Compound & Space group & System & Functional & Surface energy [J/m2] \\
\hline
Zr4AlC2 & Cmcm & (023) surface & r²SCAN & 1.93 \\